Calculated properties

According to DFT-r2SCAN, the (11-20) surface of Ti2Pt2GeSi (R3m, #160) (8.3 Å thick film) has a surface energy σ of 2.19 J/m^2.
According to MACE-MPA-0 (machine-learned potential), the (010) surface of Mn2Fe3 (Fmmm, #69) (7.8 Å thick film) has a surface energy σ of 2.53 J/m^2.
According to DFT-PBE, the (001) surface of Cu (Fm-3m, #225) (10.9 Å thick film) has a surface energy σ of 1.45 J/m^2. When Cu (Fm-3m) is measured, the mean surface energy is 1.67 J/m² (near melting point).
At the DFT-PBE level, the (110) surface of V2RuFe (P4/mmm, #123) (6.2 Å thick film) (remark: doubtful: it includes the strain energy of another functional's geometry) shows a surface energy σ of 2.57 J/m^2.
At the DFT (LDA) level, the (001) surface of NiS (Fm-3m, #225) (14.0 Å thick film) (remark: doubtful: it includes the strain energy of another functional's geometry) shows a surface energy σ of 0.64 J/m^2.
According to PET-MAD-S 1.6 (machine-learned potential), the (11-20) surface of ordered SnS0.5Se0.5 (R-3m, #166) (4.1 Å thick film) has a surface energy σ of 0.12 J/m^2.
At the MACE-MPA-0 (machine-learned potential) level, the (010) surface of PtPdSi2 (P21/m) (3.6 Å film) shows a surface energy σ of 1.11 J/m^2.
According to DFT-PBE, the (11-20) surface of PbGeCSi (R3m, #160) (3.8 Å thick film) (remark: doubtful: it includes the strain energy of another functional's geometry) has a surface energy σ of 0.73 J/m^2.
According to SevenNet-l3i5 (machine-learned potential), the (11-20) surface of PbSnBi2 (P3m1, #156) (5.1 Å thick film) has a surface energy σ of 0.11 J/m^2.
According to DFT-PBEsol, the (100) surface of PtNiSi2 (Pmn21, #31) (3.5 Å thick film) has a surface energy σ of 1.67 J/m^2.
At the PET-OMat-S (machine-learned potential) level, the (100) surface of CeZnSbO (P4/nmm, #129) (6.1 Å thick film) shows a surface energy σ of 0.55 J/m^2.
According to revPBE, the (010) surface of α-SnS (Pnma, #62) (8.1 Å thick film) (remark: doubtful: it includes the strain energy of another functional's geometry) has a surface energy σ of 0.22 J/m^2.
According to PET-OMat-S (machine-learned potential), the (001) surface of Co2Cu2Al (I4/mmm, #139) (14.6 Å thick film) has a surface energy σ of 1.61 J/m^2.
At the DFT-PBEsol level, the (10-10) surface of Zr2NbN3 (P-3m1, #164) (5.6 Å thick film) (remark: doubtful: it includes the strain energy of another functional's geometry) shows a surface energy σ of 2.74 J/m^2.
At the MACE-MPA-0 (machine-learned potential) level, the (11-20) surface of Au3AgIn (P3m1, #156) (9.2 Å thick film) shows a surface energy σ of 0.56 J/m^2.
At the PET-OMat-S (machine-learned potential) level, the (100) surface of Ni2B (I4/mcm, #140) (7.4 Å thick film) shows a surface energy σ of 2.68 J/m^2.